Simulation summary

MgHf2Zr (P4mm) by r2SCAN-L -> volume per atom 22 Å^3/atom
RhSi₂ (No. 225) by HISS -> elastic stiffness c44 27.82 GPa, Hill-averaged Poisson ratio 0.463, aggregate compressional wave velocity VP 5.873 km/s, transverse elastic wave velocity in the polycrystal 1.542 km/s, Debye characteristic temperature from elastic data 214.6 K
LuAl₂Si₂ (No. 164) by rev-vdW-DF2 (remark: without LO-TO splitting) -> ω_max(Γ) 377 cm^-1
In₃Ni₂ (No. 71) by r2SCAN+rVV10 -> near-Fermi-level density of states (DOS, window half-width ≈ 0.2 eV) 0.329 states/eV per atom
GeAs₂Te₄ (No. 166) by DFT (LDA) (remark: without LO-TO splitting) -> ω_max(Γ) 199 cm^-1
Ta₂TiC₃ (No. 139) by vdW-DF2 -> ΔHf -0.7 eV atom⁻¹
ScRhZn2 (I4/mmm) by DFT-PBEsol -> orientationally averaged ρλ figure of merit 12.71 10⁻¹⁶ Ω m², basal-plane ρλ 11.14 10⁻¹⁶ Ω m², ρλ figure of merit for c-axis transport 17.71 10⁻¹⁶ Ω m², Hill-averaged Poisson ratio 0.339, aggregate compressional wave velocity VP 5.034 km/s, transverse elastic wave velocity in the polycrystal 2.487 km/s
CuIr₃ (No. 65), ε = +2.4% along [100], all other strain components zero by DFT-PBEsol -> near-Fermi-level density of states (DOS, window half-width ≈ 0.2 eV) 1.580 states/eV per atom, average Fermi velocity 3.037 10⁵ m/s, total energy per atom referenced to zero strain 11.78 meV per atom, uniaxial stress (+ tensile, − compressive) 11.06 GPa
CdMnS₂ (No. 25) by DFT-r2SCAN (remark: not the ground state; without LO-TO splitting) -> ω_max(Γ) 314 cm^-1
CuHfP2 (P4/nmm) by DFT-PBEsol (remark: doubtful: the average over energy may be far from the value at the Fermi level itself, and can even change the other way) -> near-Fermi-level density of states (DOS, window half-width ≈ 0.2 eV) 0.305 states/eV per atom
chalcopyrite zinc tin nitride (No. 122) by DFT-HSE06 -> ΔHf 0.0 eV atom⁻¹
Pb₂Si₃C₄Ge (No. 119), using the Sn₂Si₃C₄Ge cell parameters by DFT-r2SCAN -> minimum optical phonon frequency ω_min at the Γ point (imaginary modes negative) 69.72 cm^-1
GaAl₃PBi₃ (No. 8) by rMS-RPBEl -> ΔHf 0.0 eV atom⁻¹
wurtzite ZnO (P63mc) by SCAN+rVV10 -> computed minimum direct energy gap 1.135 eV [experiment: band gap 3.4 eV (0 K)]
MgAl (Cmcm) by DFT-r2SCAN -> near-Fermi-level density of states (DOS, window half-width ≈ 0.2 eV) 0.403 states/eV per atom, Drude ħω_p (rms average over x, y and z) 8.747 eV, orientationally averaged ρλ figure of merit 8.383 10⁻¹⁶ Ω m²
Cu2In (P4/nmm) by DFT-r2SCAN -> near-Fermi-level density of states (DOS, window half-width ≈ 0.2 eV) 0.363 states/eV per atom, Drude ħω_p (rms average over x, y and z) 9.409 eV, intraband plasma energy for polarisation parallel to the basal plane 9.671 eV, ħω_p,c 8.863 eV, orientationally averaged ρλ figure of merit 6.988 10⁻¹⁶ Ω m², basal-plane ρλ 6.601 10⁻¹⁶ Ω m²